First-principles data

Task: estimate the r2SCAN-D4//ωB97X-D3(BJ) result for the gas-phase dissociative electron attachment e⁻ + SeCl(OtBu) → SeCl + OtBu⁻ (remark: not checked against measurements).
Answer: reaction threshold energy from thermochemistry at 0 K 0.57 eV

Task: estimate the DD-PBE0 on HSE06 geometries result for a Ti–vacancy defect pair (Ti_Zr–V_O) in monoclinic zirconium(IV) oxide (charge +1, spin 1/2, on the O site with 3 Zr at a mean 2.09 Å, about C1 symmetry, nucleus: Ti with 6 O at 1.95 to 2.33 Å, part of the defect and with the most spin) (remark: transition-metal guests' couplings missed their lab check; the orbital term is left out, and may be large).
Answer: ⁴⁷Ti anisotropic hyperfine coupling b (A∥ = a + 2b) 15.9 MHz

Task: estimate the r2SCAN ΔSCF on r2SCAN+rVV10 geometries result for an F atom (in F2Si; bonded to Si; one of 2 alike) of reacted SiF2 (turned into CH3F2Si (with CH3 from the slab, on Si)) on (101) face of alpha-cristobalite SiO2 with 2.4 O-bound trimethylsilyl groups and 2.4 OH groups per square nanometre (coverage 0.61 per nm²) (remark: not checked against measurements; one of several forms of this termination; other products may be lower).
Answer: F 1s binding energy shift relative to F bonded to Si in gas-phase SiF2 -1.86 eV, F 1s binding-energy shift excluding final-state relaxation, relative to F bound to Si in gaseous SiF2 -0.93 eV and final-state term of ΔBE(F 1s) vs. gas-phase SiF2 (reference F bonded to Si) -0.93 eV

Q: What does RPBE at r2SCAN's lattice give for an Al–C defect pair (Al_Zr–C_O) in hafnium zirconate (Pc, no. 7) (polar orthorhombic phase, Hf and Zr in alternate (001) planes, charge +3, at a 3-fold site of O, C1 symmetry, local vibrational mode: the 2nd highest of 3, an asymmetric O-C-O stretch) (remark: its lab check passed, but had no case like this)?
A: The harmonic vibrational wavenumber is 1240 1/cm.

Task: estimate the DFT (r2SCAN) result for MgZnO2:Ga (Pmc2₁, No. 26) with Ga substituting for 3.12% of the Mg (6.6×10²⁰ cm⁻³) (ordered alloy, periodic array of neutral dopants, at the undoped r2SCAN lattice, no spin-orbit coupling) (remark: the same calculation in HSE06 missed its lab check).
Answer: ε_F − ε_v 3.317 eV, absorption-edge blueshift 0.667 eV, electron optical effective mass 0.441 m_0 and Drude plasma frequency 1.44 eV

Q: What does PBEsol on r2SCAN geometries give for Ga on Hf's site in amorphous Hf41Si11N48 (mean over sites) (remark: not checked against measurements; a learned potential made the glass; some hops end in hardly any well; sites were chosen for an easy hop of the host's atom)?
A: The jump barrier into an adjacent hafnium vacancy is 0.48 eV.

Q: What does TASK give for a C dangling bond (backed by three Si, a C adatom over a second-layer C) with N in place of the C near the interface of SiO2 on the polar faces of 4H-SiC (0.4 Å into the amorphous SiO2 from interface 1, the Si face, (0001), of 4H-SiC against SiO2) (remark: one site in one model; a metastable level in HSE06; includes a wider rearrangement of the stack; the carrier is trapped on other atoms nearby; the same calculation in HSE06 missed its lab check)?
A: The thermodynamic charge-state transition energy (0/-1) measured from the valence band top of 4H-SiC is 1.76 eV.

Task: estimate the HSE06 on r2SCAN geometries result for a 3C-SiC crystal (F-43m) with 3.0×10²¹ zinc atoms per cubic centimeter incorporated on 6.25% of its carbon sites (periodic array of neutral dopants, at the undoped r2SCAN lattice, no spin-orbit coupling) (remark: not checked against measurements; the valence band edge is ill-defined).
Answer: theoretical second-lowest minority-spin impurity band in the forbidden gap, mean energy relative to the valence band edge 2.25 eV, theoretical second-lowest minority-spin in-gap impurity band bottom relative to the VBM 1.94 eV, theoretical maximum energy of the second-lowest minority-spin in-gap impurity band above the VBM 2.56 eV, filled fraction of the second-lowest in-gap impurity band (minority spin) 17 %, fraction on Zn of the second-lowest minority-spin impurity band in the band gap 28 % and contribution of the neighbors of Zn to the second-lowest minority-spin impurity band in the gap 31 %

Task: estimate the ωB97M-V/SMD//B3LYP-D4 result for Si-Si cleavage by HF2⁻(aq) in silicon modeled as the SiH3-SiH3 cluster (1 further explicit water, etchant at 1 mol/L, associative path) (remark: this method missed its lab check; the change with temperature is unreliable; with so few waters the barrier may be far off).
Answer: largest free energy barrier at 80 °C measured from the reactants or any preceding minimum 103.0 kJ mol⁻¹ and log10 of the reaction rate per bond in 1/s from the Eyring equation at 80 °C with 1 M etchant -2.4

Task: estimate the DD-RSH-CAM + a hydrogenic model with r2SCAN's band mass result for Zn on the Bi site (Zn_Bi) in BiSbTe3 (P2/m, no. 10) (an ordered alloy) (remark: an unsure finite-size correction; spin-orbit coupling matters here, and is left out; this method missed its lab check).
Answer: (0/-1) CTL above the VBM 0.00 eV and (0/-1) CTL below the CBM 0.47 eV

Q: What does r2SCAN+rVV10 give for wurtzite Al0.75Sc0.25N with Mg on 2.08% of the cation sites and Zr on 2.08% of the cation sites (stress-free, one quasi-random Al34Sc12ZrMgN48 cell, uniform polarization reversal through the layered hexagonal structure)?
A: The average anion displacement relative to the cations is 1.085 Å and the path-averaged dynamical charge of the anion is -3.00 e.

Task: estimate the rev-vdW-DF2 result for NF3 on clean Pd(111) (coverage 0.95 per nm², reacted: split into NF2 (on Pd) and F (on Pd), 1 F-N bond opened) (remark: the same calculation in r2SCAN+rVV10 missed its lab check; other products may be lower).
Answer: reactive adsorption energy E_ads vs. gas-phase adsorbate (more negative = stronger binding) -1.52 eV